{"compound": "CaF2", "space_group": "Fm-3m", "system": "interstitial Pt", "method": "r2SCAN with HSE06 band edges", "remark": "a lower state may be missing; such peaks were too low in GaN", "free-to-bound emission peak (radiative electron capture, initial q = +1) [eV]": 2.35}
{"compound": "HfSiO4", "space_group": "I4_1/amd", "system": "Sn dopant on a Hf site (SnHf), charge -1, spin 1/2, about D2d symmetry, nucleus: O with 1 Si at 1.62 Å and 2 Hf at 2.08 to 2.32 Å, 4.59 Å from the atom with the most spin, mean of 4 alike", "method": "PBEsol on HSE06 geometries", "remark": "this charge is never the stable one", "¹⁷O isotropic hyperfine coupling constant [MHz]": -10.9, "A_dip(¹⁷O) (A∥ = A_iso + 2A_dip) [MHz]": -1.51, "nuclear quadrupole coupling constant of ¹⁷O [MHz]": -2.58, "N↑ − N↓ in the atom's Voronoi cell [electrons]": 0.010}